Calculated properties

rhombohedral RbPrS₂ in R3̄m by r2SCAN+rVV10 → density 4.08 g/cm³, energy above competing phases -154 meV/atom
monoclinic NbV₃O₈ in Cm by r2SCAN+U → density 4.25 g/cm³, energy above competing phases 30 meV/atom
orthorhombic AgIn in Cmcm by r2SCAN+rVV10 → density 9.03 g/cm³, energy above competing phases 36 meV/atom, cohesive energy 2.93 eV/atom, states at Fermi level 0.29 per eV per atom
trigonal Mg₄VO₅ in P3̄m1 by r2SCAN+U → density 4.01 g/cm³, energy above competing phases 2 meV/atom